tetragonal Ag₂ScAlSe₄ (I-4) by r2SCAN+rVV10 → calculated bandgap 2.12 eV
orthorhombic SmCd₂Ga₂ (Pmma) by r²SCAN → volume per atom 21.4 A^3/atom